Simulation summary

HSE06 on r2SCAN geometries run on InGaZnO4:Ce (R3m, 11.1% substitution on the In site, [Ce] = 1.4×10²¹ cm⁻³), crystalline, Ga and Zn in distinct layers, ordered neutral dopants, lattice constants fixed at pristine r2SCAN values, SOC neglected (remark: not checked against measurements) finished: supercell magnetic moment per dopant atom = 1 μ_B, local magnetic moment of Ce = 0.93 μ_B, moment carried by the atoms neighbouring cerium = -0.02 μ_B
LAK on r2SCAN+rVV10 geometries run on F-substituted 2H-WSe2 (P63/mmc, 1% of Se replaced, N_F = 3.2×10²⁰ cm⁻³), bulk layered host, neutral dopants in periodic supercell geometry, lattice held at undoped r2SCAN+rVV10 values, site sym. m, w/o SOC (remark: not checked against measurements; another form is close in energy, and other methods may prefer it) finished: supercell magnetic moment per dopant atom = 1 μ_B, local magnetic moment of F = 0.05 μ_B, moment carried by the atoms neighbouring fluorine = 0.83 μ_B